DFT results

Within transition-state theory on RPBE//r2SCAN+rVV10, the reaction SiH3* → SiH2* + H* (decomposition of an adsorbed fragment; the group's H moves to a surface Si atom that is three or more bonds from its site, and its Si atom bonds to a surface Si atom that is two bonds from its site) at the two atoms of one dimer (Ge-SiH3 and Ge-H) on otherwise bare Si(001)-(2×1) (2.36 nm² cell) (remark: r2SCAN+rVV10 missed its lab check on barriers; a bare dimer is flat rather than buckled in some state; a lower path may exist; a spin crossing wasn't calculated) is found to have a log10 k (k in s⁻¹) at 400 °C of 5.1, a log10 k (k in s⁻¹) at 600 °C of 6.8, a log10 k (k in s⁻¹) at 800 °C of 7.9 and a log10 k (k in s⁻¹) at 1000 °C of 8.6.

Within transition-state theory on RPBE//r2SCAN+rVV10, the reaction H* + H* → H2(g) (recombinative desorption; both atoms leave one Si atom) with both atoms from the first of two neighbouring top atoms that aren't dimerised (SiH-H and SiH-H) on Si(001)-2x1:H (2.36 nm² cell) (remark: r2SCAN+rVV10 missed its lab check on barriers) is found to have a log10 k (k in s⁻¹) at 400 °C of 0.0, a log10 k (k in s⁻¹) at 600 °C of 3.1, a log10 k (k in s⁻¹) at 800 °C of 5.1 and a log10 k (k in s⁻¹) at 1000 °C of 6.4.

Within transition-state theory on HSE06-D3(BJ)//r2SCAN+rVV10, the etch step (*O)3Si(OH) + HF(g) → (*O)2SiF(OH) + *OH (HF breaking the Si-O back bond) on amorphous SiO2 with 1.4 free OH per nm² (at the Si that starts bonded to O at 1.62, O at 1.64, O at 1.64 and O at 1.66 Å, whose 1.64 Å bond breaks, 1.45 nm² cell) (remark: r2SCAN+rVV10 missed its lab check on barriers; a lower adsorbed state, with the proton already passed, may exist; one patch of a glass that a learned potential made; one site of one small amorphous model; the surface is metastable, as it has a lower form) is found to have a base-10 logarithm of the first-order rate constant in s⁻¹ for reaction of the adsorbed reactant at 25 °C of -7.7, a base-10 logarithm of the first-order rate constant in s⁻¹ for reaction of the adsorbed reactant at 250 °C of 0.6 and a base-10 logarithm of the first-order rate constant in s⁻¹ for reaction of the adsorbed reactant at 600 °C of 5.1.